First-principles data

formula & space group & theory & result \\
\hline
Fe$_5$Si & C2/m & r²SCAN & local magnetic moment on Si -0.13 μB \\
Co4Pt5 & I4/mmm & r²SCAN & local magnetic moment on Co 2.16 μB \\
MnLaTl$_2$Br$_8$ & P$\bar{1}$ & r2SCAN+U+rVV10 & local magnetic moment on Mn 4.02 μB \\
PtCu$_2$CsCl$_8$ & R$\bar{3}$ & r2SCAN+rVV10 & local magnetic moment on Cu 0.35 μB; local magnetic moment on Pt -0.06 μB \\